DFT results

* Al₃CaSi in I4mm, No. 107: DFT-r2SCAN free-carrier plasma frequency 5.58 eV, Fermi-surface rms average of vF 7.46 ×10⁵ m/s, ρ·λ 13.1 ×10⁻¹⁶ Ω m², minimum unscreened plasma frequency 3.57 eV, largest principal plasma frequency 6.35 eV, product of resistivity and electron mean free path along the most favourable axis 10.6 ×10⁻¹⁶ Ω m²
* In₃Pd₁₂Sb in P4/mmm, No. 123: DFT-r2SCAN avg. Im ε_inter for λ from 800 to 2500 nm 39
* Li₄SbS₄ in Cmcm, No. 63, 121Sb nuclear gamma resonance (NGR) spectrum: DFT-r2SCAN isomer shift at Sb nuclei (InSb standard) -2.57 mm/s, e²qQ for Sb -1.63 mm/s, Sb-site Vzz 3.72 ×10²¹ V/m², EFG asymmetry parameter η at the Sb site 0.63
* La₆Si₂PBr₃ in C2/m, No. 12: r2SCAN+rVV10 Si-site Vzz 0.95 ×10²¹ V/m², EFG asymmetry parameter η at the Si site 0.01, P-site Vzz 1.37 ×10²¹ V/m², EFG asymmetry parameter η at the P site 0.03
* AlZn₃Ag₁₂ in P4/mmm, No. 123: DFT-r2SCAN σ_abs/V for a small spherical nanoparticle in water at λ = 400–700 nm 28 μm²/μm³, σ_abs/V for a small spherical nanoparticle in water at λ = 700–1350 nm 0.83 μm²/μm³
* Rb2Ge2Se5 in C2/c: r2SCAN+rVV10 electron effective mass m* 0.45 m_0
* Ir₂RuY₄ in R3̄m, No. 166: DFT-r2SCAN G-modulus 39.2 GPa, Young's modulus 105 GPa, Poisson's coefficient ν 0.33, volumetric mass density 8.95 g/cm³, incompressibility K 105 GPa, A^U 1.2
* Rb₂Pt(H₂O₂)(CN)₄ in C2/c, No. 15: DFT-r2SCAN bulk modulus B 16 GPa
* CuMg₄ in I4/m, No. 87: DFT-r2SCAN Re εr at 633 nm wavelength -32, optical dielectric constant (imaginary part, 633 nm) 16
* AgPd₂Ba₅ in I4/mcm, No. 140: DFT-r2SCAN ρλ along the worst axis 68.0 ×10⁻¹⁶ Ω m²
* Pd₄Ba₃P₄ in Pmmm, No. 47: DFT-r2SCAN avg. Im ε_inter for λ from 800 to 2500 nm 15
* AlNbSc₂B₈ in P6/mmm, No. 191: DFT-r2SCAN bulk modulus B 219 GPa